With r2SCAN+rVV10, we obtain for CuCeBaS3 [Cmcm] an E_above_hull of 0.0 meV/atom, a cohesive energy per atom of 5.29 eV/atom and a mass per unit volume of 4.97 g/cc. With r2SCAN+rVV10, we obtain for AuPdCs2Br6 [I4/mmm] a Pd–Br nearest-neighbor distance of 2.50 Å, an Au–Br nearest-neighbor distance of 2.61 Å and a Cs–Br nearest-neighbor distance of 3.72 Å. With r2SCAN meta-GGA, we obtain for Ga4PdMg5 [P4/mmm] a N_4d(EF) of Pd in states/(eV·Pd atom) of 0.16, a N_4s(EF) of Ga in states/(eV·Ga atom) of 0.11 and a N_4p(EF) of Ga in states/(eV·Ga atom) of 0.44. Calculations on Bi4Pd2Ba3 [C2/m] with r2SCAN+rVV10 yield an ε1 at 633 nm of 4.6 and an ε″(633 nm) of 17.